formula, space group, system, functional, remark, result
"shorted KNbO3-based FeCAP (P4mm phase, (001) orientation) with Ir(001) electrodes", -, "17 cation planes thick, ending in KO, fcc Ir strained to fit the film, abrupt single-domain model, at the interface that the polarization points toward", r2SCAN+rVV10, not checked against measurements, d_int (last cation plane of the film to first plane of the electrode) 2.63 Å; intralayer buckling of the electrode's 1st layer 0.25 Å; Bader charge per unit area of the electrode half nearer the interface 0.57 e/nm²; average net Bader charge of the outermost O in the film -1.11 e; greatest out-of-plane protrusion of the film's O atoms past its interfacial cation layer 0.27 Å
zinc(II) oxide (ZnO), P6_3mc, "Zn-site Cd at an IDB* on the (10-10) plane, charge state 0", HSE06 on r2SCAN geometries, not checked against measurements, "E_seg at the site nearest the fault plane, negative for binding -0.018 eV"
elementary step SiH3F* + * → SiH2F* + H* on W(110), -, -, RPBE//rev-vdW-DF2, it probably has a faster way to split, activation energy (E_a) relative to the adsorbed reactant state 0.05 eV; E_TS relative to the gas-phase reactant -2.08 eV
zirconium orthosilicate (ZrSiO4), I4_1/amd, "substitutional fluorine impurity at the oxygen site (F_{O}), charge +1, atom: Zr with 7 O at 2.04 to 2.30 Å and 1 F at 2.31 Å, 2.3 Å from the defect", r2SCAN ΔSCF, "such values missed their lab check, which had only other elements", binding-energy shift of the Zr 3d photoemission peak from its position in the defect-free material 0.52 eV; initial-state Zr 3d binding-energy shift with respect to the pristine crystal 0.53 eV; final-state term of the Zr 3d CLS (referenced to the defect-free bulk) -0.01 eV
wurtzite GaN, P63mc, "As on N's site next to a vacancy of Ga, net spin 1 μB at charge -2 and 0 μB at charge -3", HSE06, "such barriers missed their lab check, and real ones can be far lower", "classical e⁻ capture barrier (CCD curve crossing, q_initial = -2) 0.04 eV; Marcus-theory energy barrier to electron capture, initial charge -2 0.04 eV"
a free-standing (011) film of 8 cation layers cut from polar orthorhombic (Pca21) HfO2, -, "polar axis c, in-plane lattice relaxed, with areas as cut, bare, faces named by its polarization as cut", r2SCAN+rVV10, "this method missed its lab check; the film left that phase as it relaxed, and what it became depends on the search", percent change in the distance between cation planes 1 and 2 with respect to the bulk (counting from the positively polarized surface) -38.7 %; percent change in the distance between cation planes 2 and 3 with respect to the bulk (counting from the positively polarized surface) 46.1 %; percent change in the distance between cation planes 3 and 4 with respect to the bulk (counting from the positively polarized surface) -31.8 %; percent change in the distance between cation planes 4 and 5 with respect to the bulk (counting from the positively polarized surface) 42.4 %; percent change in the distance between cation planes 5 and 6 with respect to the bulk (counting from the positively polarized surface) -31.8 %; percent change in the distance between cation planes 6 and 7 with respect to the bulk (counting from the positively polarized surface) 46.1 %
Al-terminated θ-CuAl2(110) with one adsorbed Al atom per cell, -, "cut with its top layer 1.35 Å above the next (Al) layer, termination variant 1, 163 Å² surface cell", LAK + Boltzmann transport, the same calculation in r2SCAN missed its lab check on pure metals, "1 − p, with p the Fuchs specularity parameter (0 for specular reflection) 0.480; resistivity size-effect coefficient per surface, Δρ × t, thick-film limit, average over current directions 6.45 μΩ cm nm; resistivity size-effect coefficient per surface, Δρ × t, thick-film limit, transport along [001] 5.52 μΩ cm nm; resistivity size-effect coefficient per surface, Δρ × t, thick-film limit, transport along [1-10] 7.39 μΩ cm nm; cross section for diffuse scattering per defect 14.5 Å²; defect-induced increase in the resistivity-thickness product, scaled to a defect density of 1 nm⁻² 1.95 μΩ cm nm"
gas-phase reaction ZrCp(NMe2)3 → Zr(NMe2)3 + Cp, -, -, ωB97M(2)//PBE0-D3(BJ), not checked against measurements, bond strength as the dissociation enthalpy at T = 298 K 418.3 kJ mol⁻¹
reaction Co(Me-amd)2* + H* → Co(Me-amd)* + HMe-amd* on Co/Si-terminated CoSi(100), -, "HMe-amd: N,N'-dimethylacetamidine, Me-amd: N,N'-dimethylacetamidinate", RPBE//rev-vdW-DF2, this method puts whole depositions too far uphill, reaction energy with each species adsorbed separately 0.38 eV
P adatom layer on NiAl(110) terminated by both Al and Ni atoms, -, surface cell area 0.94 nm², rev-vdW-DF2, not checked against measurements, "mean formation energy per adsorbate at 14.9 per nm², against PH3(g) and H2(g) -0.53 eV; mean formation energy per adsorbate at 17.0 per nm², against PH3(g) and H2(g) -0.48 eV"
wurtzite AlN doped with 27.1% Sc on the cation sites, -, "fully relaxed, single Al35Sc13N48 SQS", HSE06, the same calculation in r2SCAN+rVV10 missed its lab check, ion-clamped dielectric constant perpendicular to c 4.63; ε_zz^∞ (z ∥ c) 4.83
the second intermediate in the aqueous cleavage of the Si-N bond of Si(NH2)(OH)2-N(SiH3)2 (a cluster model of silicon nitride) by HF with H3O⁺, -, "3 further explicit waters, etchant at 1 mol/L, its parts already together, associative path; at this point: adduct", ωB97M-V/SMD//B3LYP-D4, -, "Si(central)–N(leaving) Wiberg index 0.45; IAO partial charge of the central Si 1.88 e; intrinsic atomic orbital (IAO) charge of the departing nitrogen -1.09 e; WBI(Si–F, new bond) 0.57"
the first transition state in the aqueous cleavage of the Si-H bond of Si(AsH2)(SiH3)(OH)-H (a cluster model of silicon with arsenic) by HF, -, "3 further explicit waters, etchant at 1 mol/L, associative path; at this point: Si-F forms and H transfer", B3LYP-D4/C-PCM, -, Si-H bond distance (bond to the leaving group) 1.481 Å; unsigned wavenumber of the imaginary mode 165 cm-1; incipient Si–F bond length 2.174 Å; attack angle relative to the bond to the leaving group 79 °
gaseous S(O)H2, -, name: dihydridooxosulfur, ωB97M-V//ωB97X-D3(BJ), not checked against measurements, ionization energy (adiabatic) 9.98 eV; adiabatic electron affinity (anion is a weakly bound complex of fragments) 0.82 eV; VDE (anion optimizes to a loose complex of fragments) 3.09 eV
amorphous indium gallium zinc oxide with an atomic ratio of In:Ga:Zn = 1:3:2, -, "Ga atom (with a share of the trapped electrons; neighbours O at 1.85, 2.01 and 2.08 Å; nearest metal Zn at 2.57 Å; 1.59 Å from the defect) at an O vacancy holding one H (charge -1; as H on metal; the missing O was bonded to 1 In, 1 Ga and 1 Zn; nearest metals Zn at 1.5 Å, Ga at 1.6 Å, In at 2.4 Å, Ga at 3.1 Å and Zn at 3.3 Å)", r2SCAN, "a learned potential made the glass; the structure isn't a minimum in HSE06; metals trap two of the electrons, and in HSE06 such forms are almost never as stable as charge +1", defect-induced increase in the s-electron population of the atom's sphere 0.16
"Se-substituted SnO2 (P42/mnm, O-site dopant fraction x = 2.08%, N_Se = 1.1×10²¹ cm⁻³)", -, "periodic array of neutral dopants, at the undoped r2SCAN lattice, site symmetry m, no spin-orbit coupling", r2SCAN, not checked against measurements, calculated undoped host band gap 1.787 eV